Compound, Space group, System, Theory, Remark, Result
Heusler Cu₂TiIn, Fm3̄m, geometry optimized at the r²SCAN level, r2SCAN with spin–orbit coupling, -, ρ₀λ figure of merit in the constant-mean-free-path approximation 12.4 ×10⁻¹⁶ Ω m²
Ca5Ir, Pnma, "r2SCAN structure, axes c < a < b", r2SCAN with spin–orbit coupling, -, "a-axis ρ₀λ figure of merit in the constant-mean-free-path approximation 31.8 ×10⁻¹⁶ Ω m²; (ρ₀λ)_b, constant mean free path 33.3 ×10⁻¹⁶ Ω m²; ρ₀λ product along c (constant mean free path approximation) 30.9 ×10⁻¹⁶ Ω m²; ρλ (constant λ, from direction-averaged σ) 32.0 ×10⁻¹⁶ Ω m²"
Ca₂Pd₃Sb₄, I4/mmm, geometry optimized at the r²SCAN level, DFT-PBEsol, -, "a-axis ρ₀λ figure of merit in the constant-mean-free-path approximation 14.6 ×10⁻¹⁶ Ω m²; ρ₀λ product along c (constant mean free path approximation) 63.8 ×10⁻¹⁶ Ω m²; ρλ (constant λ, from direction-averaged σ) 19.7 ×10⁻¹⁶ Ω m²"
Al₂NiSc, Cmcm, r2SCAN-optimized geometry with lattice parameters a < c < b, DFT-PBEsol, -, "a-axis ρ₀λ figure of merit in the constant-mean-free-path approximation 11.7 ×10⁻¹⁶ Ω m²; (ρ₀λ)_b, constant mean free path 16.2 ×10⁻¹⁶ Ω m²; ρ₀λ product along c (constant mean free path approximation) 24.2 ×10⁻¹⁶ Ω m²; ρλ (constant λ, from direction-averaged σ) 15.9 ×10⁻¹⁶ Ω m²"
LuNi4P2, P42/mnm, r2SCAN structure, LAK, -, "a-axis ρ₀λ figure of merit in the constant-mean-free-path approximation 19.0 ×10⁻¹⁶ Ω m²; ρ₀λ product along c (constant mean free path approximation) 13.2 ×10⁻¹⁶ Ω m²; ρλ (constant λ, from direction-averaged σ) 16.6 ×10⁻¹⁶ Ω m²"
Ba₂Nb₅O₉, P4/mmm, geometry optimized at the r²SCAN level, LAK, -, "a-axis ρ₀λ figure of merit in the constant-mean-free-path approximation 21.9 ×10⁻¹⁶ Ω m²; ρ₀λ product along c (constant mean free path approximation) 206 ×10⁻¹⁶ Ω m²; ρλ (constant λ, from direction-averaged σ) 31.2 ×10⁻¹⁶ Ω m²"
TiP-type HfAs, P63/mmc, r2SCAN structure, DFT-PBEsol, -, "a-axis ρ₀λ figure of merit in the constant-mean-free-path approximation 25.1 ×10⁻¹⁶ Ω m²; ρ₀λ product along c (constant mean free path approximation) 40.7 ×10⁻¹⁶ Ω m²; ρλ (constant λ, from direction-averaged σ) 28.8 ×10⁻¹⁶ Ω m²"
NbPdSi, Pnma, "at the r2SCAN equilibrium geometry, lattice constants ordered b < a < c", DFT-PBEsol, -, "a-axis ρ₀λ figure of merit in the constant-mean-free-path approximation 18.8 ×10⁻¹⁶ Ω m²; (ρ₀λ)_b, constant mean free path 20.1 ×10⁻¹⁶ Ω m²; ρ₀λ product along c (constant mean free path approximation) 17.5 ×10⁻¹⁶ Ω m²; ρλ (constant λ, from direction-averaged σ) 18.7 ×10⁻¹⁶ Ω m²"
La₂B₃Cl, P6̄m2, geometry optimized at the r²SCAN level, LAK, -, "a-axis ρ₀λ figure of merit in the constant-mean-free-path approximation 47.2 ×10⁻¹⁶ Ω m²; ρ₀λ product along c (constant mean free path approximation) 34.1 ×10⁻¹⁶ Ω m²; ρλ (constant λ, from direction-averaged σ) 41.8 ×10⁻¹⁶ Ω m²"
CaRh2Ge2, I4/mmm, r2SCAN structure, r2SCAN with spin–orbit coupling, -, "a-axis ρ₀λ figure of merit in the constant-mean-free-path approximation 21.6 ×10⁻¹⁶ Ω m²; ρ₀λ product along c (constant mean free path approximation) 14.4 ×10⁻¹⁶ Ω m²; ρλ (constant λ, from direction-averaged σ) 18.5 ×10⁻¹⁶ Ω m²"
Pd₁₅P₂, R3̄, geometry optimized at the r²SCAN level, LAK, -, "a-axis ρ₀λ figure of merit in the constant-mean-free-path approximation 22.4 ×10⁻¹⁶ Ω m²; ρ₀λ product along c (constant mean free path approximation) 25.0 ×10⁻¹⁶ Ω m²; ρλ (constant λ, from direction-averaged σ) 23.2 ×10⁻¹⁶ Ω m²"
Sc3RhC4, Immm, "r2SCAN structure, axes a < b < c", DFT-r2SCAN, the lattice has imaginary phonons at 295 K in one or more functionals, "a-axis ρ₀λ figure of merit in the constant-mean-free-path approximation 14.0 ×10⁻¹⁶ Ω m²; (ρ₀λ)_b, constant mean free path 11.6 ×10⁻¹⁶ Ω m²; ρ₀λ product along c (constant mean free path approximation) 93.2 ×10⁻¹⁶ Ω m²; ρλ (constant λ, from direction-averaged σ) 17.9 ×10⁻¹⁶ Ω m²"